Calculations on RuPt3Cu2Al6 (No. 107) with LAK yield an average DOS within approximately ±0.4 eV of the Fermi level of 0.293 states/eV per atom.

Calculations on ordered Ba0.5Ca0.5S (No. 166) (-0.8% isotropic strain within the (0001) plane) with DFT-HSE06 yield a computed lowest direct band-gap energy E_dir of 3.546 eV, an E(ε) − E(0) of 1.009 meV atom⁻¹ and a mean in-plane stress (negative in compression) of -0.734 GPa.

Calculations on Cu2Ga2STe3 (No. 5) with N12 yield an E_f of -0.31 eV/atom.

With DFT-r2SCAN, we obtain for InSbS2 (No. 123) a cell volume per atom of 23.2 Å3/atom.

Calculations on KSnBrI2 (No. 11) with r2SCAN+rVV10 yield a cell volume per atom of 36.5 Å3/atom.

With DFT-PBEsol, we obtain for ordered GaP0.5Sb0.5 (No. 156) (uniaxial strain ∥ [1-100]: +1%) a computed bandgap of 0.00 eV.

With DFT-HSE06, we obtain for Cd2MnI5Cl (No. 8) a maximum site-projected spin moment of 4.548 μ_B.

With vdW-DF-cx, we obtain for PdPtZn10 (C2/m) an average DOS within approximately ±0.4 eV of the Fermi level of 0.248 states/eV per atom.

Calculations on AcF2I (No. 164) (uniaxial strain ∥ [1-100]: -0.8%) with r2SCAN+rVV10 yield an E(ε) − E(0) of 0.438 meV atom⁻¹ and a uniaxial stress σ (positive in tension) of -0.738 GPa.

Calculations on BaNiF6 (barium hexafluoronickelate(IV)) (No. 166) with DFT-PBEsol yield a cell volume per atom of 13.3 Å3/atom.

Calculations on ScTi2Si2 (No. 127) with DFT (LDA) yield a cell volume per atom of 15.5 Å3/atom.

With DFT-r2SCAN, we obtain for WSe3 (tungsten triselenide) (No. 204) (-3% isotropic strain within the (001) plane) a cell volume per atom of 21.3 Å3/atom.

With DFT-HSE06, we obtain for BaAg2HfSe4 (No. 23) a computed bandgap of 1.36 eV.

Calculations on YGaAl3N5 (No. 44) ((100) biaxial strain, ε_∥ = +1.5%, ε_⊥ = 0) with DFT (LDA) yield an E(ε) − E(0) of 6.941 meV atom⁻¹ and a mean in-plane stress (negative in compression) of 6.343 GPa.

Calculations on Mn3ZnO4 (P-43m) with DFT-r2SCAN (remark: not the ground state) yield a mass per unit volume of 4.690 g/cm^3, a mean NN distance of 2.012 angstrom, a length of lattice vector a of 4.705 angstrom, an average distance from Zn to its 4 nearest neighbors of 1.987 angstrom and an average distance from Mn to its 4 nearest neighbors of 2.055 angstrom.

With DFT (LDA), we obtain for YScGe2O7 (No. 5) a computed lowest direct band-gap energy E_dir of 4.107 eV.

Calculations on TaMoC2 (No. 174) with WC yield a cell volume per atom of 11.4 Å3/atom.

With SevenNet-l3i5 (machine-learned potential), we obtain for CsKPdCl4 (Pmmm) an E_f of -1.43 eV/atom.

Calculations on ZnPt2In (No. 25) ((010) biaxial strain, ε_∥ = +1%, ε_⊥ = 0) with DFT-r2SCAN yield a mean NN distance of 2.744 angstrom, a minimum distance from In to its nearest neighbors of 2.782 angstrom and a largest In–ligand distance in the first coordination shell of 3.092 angstrom.

With DFT-PBEsol, we obtain for FrAlS2 (No. 15) a cell volume per atom of 31.1 Å3/atom.

With SOGGA, we obtain for Cd4ZnSeTe4 (No. 119) an E_f of -0.36 eV/atom.

Calculations on InGa5Sb6 (No. 156) (-1% isotropic strain within the (10-10) plane) with r2SCAN+D3(BJ) yield an E(ε) − E(0) of 2.170 meV atom⁻¹ and a mean in-plane stress (negative in compression) of -1.203 GPa.

With rVV10, we obtain for HfSnSe2Te2 (No. 164) an elastic constant C33 of 36.95 GPa, an elastic constant C44 of 9.54 GPa and a Poisson's ratio from the Hill-averaged bulk and shear moduli of 0.279.

Calculations on Cu2SiS3 (Imm2) (-0.75% biaxial strain in the (010) plane) with r2SCAN+rVV10 yield an E(ε) − E(0) of 1.024 meV atom⁻¹ and a mean in-plane stress (negative in compression) of -1.276 GPa.